Computed values

reaction dmap* → CH3N(CH2)CH2CH(CH3)O* + H* on Al/Cu-terminated θ-CuAl2(101), dmap: 1-dimethylamino-2-propoxide; harmonic transition-state theory on r2SCAN+rVV10//rev-vdW-DF2 (remark: the same calculation in rev-vdW-DF2 missed its lab check on barriers); decadic logarithm of the forward rate coefficient in s⁻¹ at 200 °C -1.4; decadic logarithm of the forward rate coefficient in s⁻¹ at 300 °C 1.1; decadic logarithm of the forward rate coefficient in s⁻¹ at 400 °C 2.9
the reaction SiClN(C(CH3)(NCH(CH3)2))(CH(CH3)2)* → SiN(C(CH3)(NCH(CH3)2))(CH(CH3)2)* + Cl* on Ni/Si-terminated NiSi(010) (axes b < a < c); harmonic transition-state theory on r2SCAN+rVV10//rev-vdW-DF2 (remark: the same calculation in rev-vdW-DF2 missed its lab check on barriers); decadic logarithm of the forward rate coefficient in s⁻¹ at 200 °C 6.6; decadic logarithm of the forward rate coefficient in s⁻¹ at 300 °C 7.7; decadic logarithm of the forward rate coefficient in s⁻¹ at 400 °C 8.4
reaction Ru(acac)2(CO)2* + O* → Ru(acac)2(CO)* + CO2* on Ru(10-15), acac: acetylacetonate; harmonic transition-state theory on RPBE//rev-vdW-DF2 (remark: a lower path, on which other bonds change too, may exist; the barrier may be far too high, as the path may not begin at the reactant's lowest pose; only an estimate, as no saddle converged); log10 of the forward rate constant in s⁻¹ at 200 °C, per site at unit coverages -10.6; log10 of the forward rate constant in s⁻¹ at 300 °C, per site at unit coverages -6.5; log10 of the forward rate constant in s⁻¹ at 400 °C, per site at unit coverages -3.7; log10 of the reverse reaction rate per site in s⁻¹ at unit coverages and 300 °C -14.3
surface step AlH₃* + NiCl₂* → AlH₃Cl* + NiCl* on the aluminum-terminated (100) face of NiAl; harmonic transition-state theory on r2SCAN+rVV10//rev-vdW-DF2 (remark: the same calculation in rev-vdW-DF2 missed its lab check on barriers); log10 of the forward rate constant in s⁻¹ at 200 °C, per site at unit coverages 6.5; log10 of the forward rate constant in s⁻¹ at 300 °C, per site at unit coverages 7.7; log10 of the forward rate constant in s⁻¹ at 400 °C, per site at unit coverages 8.5; log10 of the reverse reaction rate per site in s⁻¹ at unit coverages and 300 °C 8.0
elementary step N₂H₄* → NH₂NH* + H* on CH₂CHCH₂-covered Ir(211) with 1.8 preadsorbed CH₂CHCH₂ per nm², A = 1.09 nm²; harmonic transition-state theory on r2SCAN+rVV10//rev-vdW-DF2 (remark: the same calculation in rev-vdW-DF2 missed its lab check on clean surfaces' barriers); decadic logarithm of the forward rate coefficient in s⁻¹ at 200 °C 8.7; decadic logarithm of the forward rate coefficient in s⁻¹ at 300 °C 9.4; decadic logarithm of the forward rate coefficient in s⁻¹ at 400 °C 9.9; log10 of the reverse reaction rate per site in s⁻¹ at unit coverages and 300 °C 1.3
surface reaction CH₃NH₂_ads → CH₂NH₂_ads + H_ads on tetragonal MoSi₂(110) terminated by both Mo and Si atoms; harmonic transition-state theory on r2SCAN+rVV10//rev-vdW-DF2 (remark: the same calculation in rev-vdW-DF2 missed its lab check on barriers); decadic logarithm of the forward rate coefficient in s⁻¹ at 200 °C -2.7; decadic logarithm of the forward rate coefficient in s⁻¹ at 300 °C -0.2; decadic logarithm of the forward rate coefficient in s⁻¹ at 400 °C 1.6; log10 of the reverse reaction rate per site in s⁻¹ at unit coverages and 300 °C 4.2; common logarithm of the reaction probability per molecule striking the surface from the gas at 300 °C -5.0
reaction Rh(MeCp)(chd)* → Rh(cyclo[CH2CHCHCHCHCH])(MeCp)* + H* on Rh(100), chd: 1,3-cyclohexadiene; harmonic transition-state theory on rev-vdW-DF2 (remark: this method missed its lab check on barriers; an adsorbed state has a lower form, perhaps behind a barrier; a lower path, on which other bonds change too, may exist); decadic logarithm of the forward rate coefficient in s⁻¹ at 200 °C 5.0; decadic logarithm of the forward rate coefficient in s⁻¹ at 300 °C 6.3; decadic logarithm of the forward rate coefficient in s⁻¹ at 400 °C 7.2
reaction Mo(PhEt)2* → Mo(cyclo[C(CHCH3)CHCHCHCHCH])(PhEt)* + H* on Mo(321), PhEt: ethylbenzene; harmonic transition-state theory on rev-vdW-DF2 (remark: this method missed its lab check on barriers; an adsorbate's ring lies on the surface, and has nearly left its metal); decadic logarithm of the forward rate coefficient in s⁻¹ at 200 °C 9.4; decadic logarithm of the forward rate coefficient in s⁻¹ at 300 °C 9.9; decadic logarithm of the forward rate coefficient in s⁻¹ at 400 °C 10.3
reaction Ru(acac)3* → Ru(CH3C(O)CC(CH3)O)(acac)2* + H* on Al-terminated RuAl(100) precovered with 4.3 C2H5 per nm², 1.61 nm² cell, acac: acetylacetonate; harmonic transition-state theory on r2SCAN+rVV10//rev-vdW-DF2 (remark: the same calculation in rev-vdW-DF2 missed its lab check on clean surfaces' barriers; may be too fast, as any rise to the separated fragments isn't counted); decadic logarithm of the forward rate coefficient in s⁻¹ at 200 °C -10.4; decadic logarithm of the forward rate coefficient in s⁻¹ at 300 °C -6.2; decadic logarithm of the forward rate coefficient in s⁻¹ at 400 °C -3.2; log10 of the reactive sticking coefficient at 300 °C, neglecting site blocking by the layer -21.8
Hf(NH2)(HF)F2* → Hf(NH2)F2* + HF* on Hf/N-terminated HfN(100); harmonic transition-state theory on RPBE//rev-vdW-DF2 (remark: freeing the products takes more than this barrier; a reactant or product has no intact minimum); decadic logarithm of the forward rate coefficient in s⁻¹ at 200 °C 13.0; decadic logarithm of the forward rate coefficient in s⁻¹ at 300 °C 13.1; decadic logarithm of the forward rate coefficient in s⁻¹ at 400 °C 13.1
reaction Al(dmap)(CH3)* → Al(dmap)* + CH3* on Al/Cu-terminated η2-CuAl(001) (axes b < c < a), dmap: 1-dimethylamino-2-propoxide; harmonic transition-state theory on r2SCAN+rVV10//rev-vdW-DF2 (remark: the same calculation in rev-vdW-DF2 missed its lab check on barriers; the barrier may be too low, as DFT didn't follow the whole path); decadic logarithm of the forward rate coefficient in s⁻¹ at 200 °C 4.0; decadic logarithm of the forward rate coefficient in s⁻¹ at 300 °C 5.6; decadic logarithm of the forward rate coefficient in s⁻¹ at 400 °C 6.7; log10 of the reverse reaction rate per site in s⁻¹ at unit coverages and 300 °C 4.4
the reaction Al(N(CH3)2)(C2H5)2* → Al(N(CH3)2)(C2H5)* + C2H5* on Al-terminated D023-ZrAl3(110); harmonic transition-state theory on r2SCAN+rVV10//rev-vdW-DF2 (remark: the same calculation in rev-vdW-DF2 missed its lab check on barriers); decadic logarithm of the forward rate coefficient in s⁻¹ at 200 °C 11.0; decadic logarithm of the forward rate coefficient in s⁻¹ at 300 °C 11.5; decadic logarithm of the forward rate coefficient in s⁻¹ at 400 °C 11.8; log10 of the reverse reaction rate per site in s⁻¹ at unit coverages and 300 °C 9.5; common logarithm of the reaction probability per molecule striking the surface from the gas at 300 °C 0.0
reaction Mo(Cp)* + H* → Mo* + CpH* on Si-terminated Mo5Si3(110); harmonic transition-state theory on RPBE//rev-vdW-DF2; log10 of the forward rate constant in s⁻¹ at 200 °C, per site at unit coverages -27.2; log10 of the forward rate constant in s⁻¹ at 300 °C, per site at unit coverages -20.2; log10 of the forward rate constant in s⁻¹ at 400 °C, per site at unit coverages -15.3; log10 of the reverse reaction rate per site in s⁻¹ at unit coverages and 300 °C 2.6
CHOH* → HCO* + H* on Si/Ti-terminated Ti₅Si₃(0001); harmonic transition-state theory on r2SCAN+rVV10//rev-vdW-DF2 (remark: the same calculation in rev-vdW-DF2 missed its lab check on barriers; run without spin, with rev-vdW-DF2's change with spin added; the program warned about an electronic state); decadic logarithm of the forward rate coefficient in s⁻¹ at 200 °C 7.8; decadic logarithm of the forward rate coefficient in s⁻¹ at 300 °C 8.8; decadic logarithm of the forward rate coefficient in s⁻¹ at 400 °C 9.5; log10 of the reverse reaction rate per site in s⁻¹ at unit coverages and 300 °C -12.8
decomposition of surface-bound Si₂Cl₆ to 2 surface-bound SiCl₃ fragments on cobalt/silicon-terminated CoSi₂(110); harmonic transition-state theory on optB88-vdW//rev-vdW-DF2 (remark: the same calculation in rev-vdW-DF2 missed its lab check on barriers; DFT didn't follow the whole path); decadic logarithm of the forward rate coefficient in s⁻¹ at 200 °C 7.7; decadic logarithm of the forward rate coefficient in s⁻¹ at 300 °C 8.4; decadic logarithm of the forward rate coefficient in s⁻¹ at 400 °C 9.0; log10 of the reverse reaction rate per site in s⁻¹ at unit coverages and 300 °C -4.3; common logarithm of the reaction probability per molecule striking the surface from the gas at 300 °C -2.5